Relaxed structures from a DFT study of the reaction O-H* + Ti(OiPr)4 → O-Ti(OiPr)3* + iPrOH (first ligand exchange) on hydroxylated wurtzite ZnO(10-10), with 3.0 terminal OH, 3.0 bridging OH and 3.0 H2O per nm²

They can include metastable forms and reference structures, such as a clean host or a free molecule. Learned potentials proposed many of the starting structures, and made any amorphous part.

A slab (C9H52O83TiZn64), relaxed in r2SCAN+rVV10 with the first 88 atoms held:
209
Lattice="12.9027 0 0 0 10.3924 0 0 0 32.5" pbc="T T F"
H 1.854 4.167 6.003
H 8.318 4.17 6.008
H 1.847 9.373 6
H 8.319 9.37 6.009
H 6.069 4.037 6.57
H 12.515 4.037 6.569
H 6.075 9.238 6.571
H 12.516 9.236 6.568
O 1.286 4.004 6.761
O 5.088 4.026 6.765
O 7.744 4.007 6.762
O 11.533 4.026 6.764
O 1.282 9.206 6.76
O 5.092 9.226 6.764
O 7.748 9.205 6.763
O 11.533 9.224 6.76
H 4.942 3.122 7.176
H 11.389 3.121 7.174
H 4.946 8.321 7.171
H 11.388 8.32 7.169
H 1.544 2.453 7.562
H 7.999 2.456 7.565
H 1.546 7.647 7.561
H 8.002 7.651 7.565
O 4.84 1.925 8.349
O 11.291 1.925 8.347
Zn 1.596 5.087 8.326
Zn 8.048 5.091 8.327
O 4.842 7.121 8.347
O 11.292 7.121 8.347
Zn 1.596 10.286 8.326
Zn 8.048 10.287 8.33
Zn 4.858 0.016 8.388
Zn 11.308 0.016 8.384
O 1.598 1.9 8.387
O 8.049 1.902 8.39
Zn 4.858 5.212 8.388
Zn 11.308 5.212 8.388
O 1.599 7.095 8.386
O 8.051 7.097 8.39
Zn 3.285 2.573 9.286
Zn 6.37 2.577 9.334
Zn 9.738 2.574 9.288
Zn 12.822 2.575 9.333
O 3.223 4.545 9.29
O 9.675 4.546 9.292
Zn 3.287 7.769 9.285
Zn 6.372 7.772 9.333
Zn 9.739 7.77 9.288
Zn 12.823 7.772 9.332
O 3.223 9.742 9.289
O 9.676 9.742 9.292
O 0.008 4.541 9.365
O 6.46 4.542 9.366
O 0.007 9.737 9.365
O 6.46 9.737 9.367
O 3.217 1.942 11.145
O 9.669 1.943 11.146
O 3.217 7.139 11.144
O 9.669 7.139 11.147
O 0 1.941 11.18
O 6.451 1.942 11.182
Zn 0.002 5.164 11.217
Zn 3.221 5.161 11.169
Zn 6.453 5.164 11.218
Zn 9.673 5.161 11.171
O 0 7.138 11.18
O 6.451 7.138 11.181
Zn 0.001 10.359 11.217
Zn 3.221 10.357 11.169
Zn 6.452 10.36 11.218
Zn 9.673 10.357 11.171
Zn 1.617 2.58 12.08
Zn 4.825 2.576 12.082
Zn 8.068 2.58 12.08
Zn 11.278 2.576 12.082
O 1.624 4.546 12.136
O 4.824 4.545 12.131
O 8.075 4.546 12.136
O 11.277 4.545 12.132
Zn 1.617 7.776 12.079
Zn 4.826 7.771 12.081
Zn 8.068 7.777 12.08
Zn 11.279 7.772 12.082
O 1.624 9.742 12.136
O 4.824 9.74 12.131
O 8.075 9.743 12.136
O 11.276 9.74 12.132
O 8.047 7.158 13.943
O 11.282 7.152 13.945
Zn 8.058 0.001 13.984
O 1.61 1.958 13.955
O 4.835 1.961 13.957
O 8.047 1.966 13.954
O 11.294 1.955 13.953
Zn 1.616 5.169 14.009
Zn 4.83 5.187 13.989
Zn 8.054 5.189 13.984
Zn 11.298 5.179 13.986
O 1.62 7.147 13.956
O 4.835 7.163 13.968
Zn 1.62 10.381 13.994
Zn 4.827 10.381 13.982
Zn 11.296 10.38 13.981
Zn 0.003 2.586 14.911
Zn 3.215 2.617 14.884
Zn 6.442 2.581 14.907
Zn 9.673 2.58 14.869
O 9.666 4.55 14.887
O 3.239 4.587 14.946
O 6.451 4.557 14.925
O 12.894 4.555 14.918
Zn 3.217 7.741 14.928
Zn -0.001 7.756 14.877
Zn 6.454 7.796 14.888
Zn 9.663 7.788 14.852
O 0.002 9.735 14.907
O 3.228 9.718 14.909
O 6.45 9.773 14.931
O 9.669 9.759 14.903
Zn 3.307 0.006 16.736
Zn 9.749 0.009 16.745
O 3.241 1.956 16.717
O 9.662 1.971 16.727
Zn 9.757 5.188 16.718
O 12.879 7.125 16.74
O 9.653 7.151 16.696
Zn 6.387 0.017 16.784
O 12.877 1.946 16.775
O 6.448 1.989 16.8
Zn 0.035 5.117 16.839
Zn 6.378 5.205 16.765
O 3.206 7.158 16.836
O 6.477 7.177 16.757
Zn 12.829 10.386 16.759
Zn 3.191 5.141 16.874
Zn 11.259 7.835 17.595
O 1.622 9.716 17.632
Zn 1.618 2.588 17.722
Zn 11.281 2.645 17.687
Zn 4.811 2.679 17.674
O 1.61 4.488 17.71
O 8.07 4.538 17.686
O 11.273 4.559 17.731
Zn 1.562 7.72 17.682
Zn 4.858 7.857 17.659
O 8.068 9.719 17.696
O 11.28 9.736 17.726
Zn 8.078 2.531 17.755
O 4.851 4.59 17.783
Zn 8.085 7.701 17.756
O 4.842 9.764 17.757
H 1.656 10.296 18.449
H 8.154 5.092 18.503
H 8.12 10.265 18.521
H 4.934 5.707 18.848
H 11.232 5.67 18.763
H 11.187 0.545 18.897
H 4.723 0.583 18.872
O 1.897 1.356 19.241
O 11.174 6.59 19.247
O 11.047 1.445 19.319
O 4.545 1.475 19.309
O 8.382 1.46 19.336
O 5.119 6.633 19.265
O 8.502 6.67 19.334
H 3.548 1.467 19.431
H 10.066 1.466 19.509
H 10.216 6.656 19.524
H -0.001 7.05 19.562
O 0.949 7.308 19.563
H 1.275 1.494 19.96
H 4.499 6.842 19.984
H 7.868 6.783 20.048
H 7.812 1.645 20.087
H 2.905 3.726 20.053
H 5.748 8.995 20.225
H 3.516 9.989 20.572
H 5.048 4.638 20.932
O 3.393 8.005 21.008
C 2.99 3.992 21.114
Ti 1.911 6.973 21.144
O 2.482 5.31 21.233
C 5.426 9.266 21.232
C 3.912 9.302 21.326
H 4.843 2.957 21.427
C 4.445 3.967 21.545
H 5.831 10.254 21.458
H 1.081 3.137 21.647
H 2.46 2.031 21.817
C 2.128 3.062 21.947
H 5.833 8.544 21.945
O 0.85 7.404 22.501
H 4.532 4.269 22.592
C 3.429 9.731 22.698
H 2.339 9.786 22.727
H 3.832 0.323 22.945
H 2.209 3.319 23.006
H 12.067 6.658 23.348
H 3.764 9.021 23.458
C 0.102 7.127 23.672
H 12.177 9.117 23.689
H 1.096 5.243 24.008
C 12.694 8.439 24.368
C 0.872 6.16 24.553
H 0.715 8.915 24.702
H 1.813 6.616 24.872
H 12.059 8.265 25.239
H 0.291 5.906 25.441
